{"compound": "SiO₂(101) (α-cristobalite, single SiOH: 4.9 nm⁻²)", "system": "C atom (in C4H10AlO4; bonded to 2 H, O and Al) of the adsorbed product of the step O-AlMe(OiPr)* + O3 → O-Al(OiPr)(CH2-OOOH)* (earlier: AlMe2(OiPr) monomer binds at O-H and loses Me as CH4), adsorbed at an areal density of 0.61/nm²", "method": "PBEsol ΔSCF on r2SCAN+rVV10 geometries", "remark": "its lab check passed, but had no case like this; the product may have lower forms", "E_B(C 1s) (adsorbate-free surface E_vac = 0, calibrated to one experimental line) [eV]": 291.09}